DFT results

[r2SCAN] rhombohedral Ca2YMg9 in R-3m: CIELAB lightness = 85, CIELAB red-green coordinate a* = -1, b* coordinate in CIELAB colour space = -2, chroma C* = 2
[r2SCAN] orthorhombic TaRu3P2 in Pmc21: CIELAB lightness = 79, CIELAB red-green coordinate a* = -1, b* coordinate in CIELAB colour space = 2, chroma C* = 3
[r2SCAN] CaIrGeSi2 in I4mm: CIELAB lightness = 78, CIELAB red-green coordinate a* = 2, b* coordinate in CIELAB colour space = 3, chroma C* = 4
[r2SCAN] monoclinic YRuZn2 in P21/m: CIELAB lightness = 81, CIELAB red-green coordinate a* = 0.00, b* coordinate in CIELAB colour space = 5, chroma C* = 5
[r2SCAN] hexagonal Ag6InBi in P-6m2: CIELAB lightness = 86, CIELAB red-green coordinate a* = 4, b* coordinate in CIELAB colour space = 2, chroma C* = 4
[r2SCAN] V5TcSi2 in P-4m2: CIELAB lightness = 82, CIELAB red-green coordinate a* = -1, b* coordinate in CIELAB colour space = 0.00, chroma C* = 1
[r2SCAN] tetragonal ordered YAs0.5P0.5 in P4/mmm: CIELAB lightness = 66, CIELAB red-green coordinate a* = 2, b* coordinate in CIELAB colour space = 1, chroma C* = 2
[r2SCAN] C16 Zr2Fe: CIELAB lightness = 81, CIELAB red-green coordinate a* = 0.00, b* coordinate in CIELAB colour space = 3, chroma C* = 3